At the EAM (force field) level, monoclinic Cu12Al3Ag in C2/m (remark: doubtful: it relaxed to a cell whose proportions differ from the given one's by over 8%) shows a volume of 13 Å3/atom.
At the rev-vdW-DF2 level, orthorhombic ordered Ta0.75Nb0.25Se2 in Imm2 shows a volume of 22 Å3/atom.
According to PET-OMAD-S (machine-learned potential), trigonal CaLa2Te3 in P-3m1 has a volume of 32 Å3/atom.
According to GGA-PBEsol, rhombohedral Ti2CuAl4 in R3m has a volume of 15 Å3/atom.